Computed values

crystal  space group  method  average volume per atom [Å³ per atom]
ordered W0.75Mo0.25Fe2  P3m1, No. 156  SevenNet-0 (machine-learned potential)  12.2